First-principles data

1. monoclinic zirconia, Mg–Y defect pair (Mg_Zr–Y_Zr), charge 0, spin 1/2, about C1 symmetry, nucleus: Zr with 7 O at 2.06 to 2.32 Å, 2.32 Å from the atom with the most spin: DD-PBE0 on HSE06 geometries (remark: the isotropic part is numerically unsure by about 3 MHz; the isotropic part lacks core polarization) isotropic hyperfine parameter a for zirconium-91 3.70 MHz